DFT results

Crystal & Space group & System & Functional & Remark & Specific surface energy [J/m2] & experiment \\
\hline
K2OsBr6 & C2/m & (110) surface, 5.9 Å film & r2SCAN & - & 0.08 & - \\
(11-20)-oriented Al$_6$Cu$_3$Ir surface & P3m1 & 6.2-Å-thick slab & r2SCAN & - & 1.45 & - \\
(11-20)-oriented Ba$_2$MgSn$_6$ surface & P-3m1 & 10.4-Å-thick slab & r2SCAN+D3(BJ)-ATM & - & 0.63 & - \\
(10-11)-oriented hcp Al surface & - & 6.5-Å-thick slab & BLYP & doubtful: it includes the strain energy of another functional's geometry & 0.30 & Al (fcc, Fm-3m): mean surface energy = 1.169 J/m² (polycrystal, ultrasonic measurement) \\
(101)-oriented Ni$_2$PdTi$_3$ surface & P4/mmm & 10.8-Å-thick slab & r2SCAN & - & 2.08 & - \\
La6In2Al & P-62m & (10-10) surface, 14.6 Å film & PBEsol & - & 0.94 & - \\
(100)-oriented Cu$_2$GaNi$_3$ surface & Cmmm & 3.7-Å-thick slab & HSE06 & doubtful: it includes the strain energy of another functional's geometry & 1.77 & - \\
(111)-oriented CIn$_2$Y$_6$ surface & Fm-3m & 22.4-Å-thick slab & r2SCAN+D3(BJ)-ATM+SOC & doubtful: it includes the strain energy of another functional's geometry & 1.15 & - \\
(11-20)-oriented Mg$_2$Pd$_3$Sb surface & P-3m1 & 4.5-Å-thick slab & r2SCAN & - & 0.91 & - \\
Ti3Co2Cu & P-3m1 & (10-10) surface, 10.9 Å film & r2SCAN & doubtful & 2.45 & - \\
(110)-oriented Ag$_2$V$_3$ surface & I4/mmm & 8.5-Å-thick slab & BEEF-vdW & doubtful: it includes the strain energy of another functional's geometry & 1.66 & - \\
(11-20)-oriented ordered Cd$_{0.5}$Hg$_{0.5}$O surface & R-3m & 3.5-Å-thick slab & LDA & - & 0.68 & - \\
Al2CS & I-42d & (110) surface, 5.3 Å film & r2SCAN+D3(BJ) & doubtful: it includes the strain energy of another functional's geometry & 1.84 & - \\
(101)-oriented AuNi surface & P4/nmm & 10.4-Å-thick slab & MACE-MPA-0 (machine-learned potential) & - & 1.27 & - \\
(110)-oriented SnTe$_4$Zr surface & Imma & 5.6-Å-thick slab & r2SCAN+SOC & doubtful: it includes the strain energy of another functional's geometry & 0.25 & - \\
(100)-oriented Ag$_3$SiTe$_4$ surface & I-42m & 9.2-Å-thick slab & MACE-MPA-0 (machine-learned potential) & doubtful: the cells may differ in a second way, such as a distortion that only some of them made, so their differences needn't come from the stated change & 0.32 & - \\